Calculated properties

HSE06 predicts that Fe on Ga's site next to Li on Ga's site in wurtzite GaN [P63mc] (charge -2, spin 5/2, about Cs symmetry, nucleus: Ga with 4 N at 1.93 to 1.96 Å, 3.18 Å from the atom with the most spin, mean of 2 alike) has a quadrupole coupling eQVzz/h of ⁶⁹Ga of -6.50 MHz, a field-gradient asymmetry η of 0.77, a net spin on the atom (in its Voronoi cell) of 0.008 electrons, a net s spin on the atom (in its PAW sphere) of 0.002 electrons, a net p spin on the atom (in its PAW sphere) of 0.004 electrons and a net d spin on the atom (in its PAW sphere) of 0.003 electrons.